* orthorhombic BiLu5S4 (No. 71): GGA-PBEsol density of states within about 0.2 eV of the Fermi level 0.398 states/eV per atom, shear modulus (Hill average) 43.25 GPa, Young's modulus (Hill average) 112.5 GPa, Poisson's ratio (Hill average) 0.301, longitudinal speed of sound in a polycrystal 3.956 km/s, transverse speed of sound in a polycrystal 2.110 km/s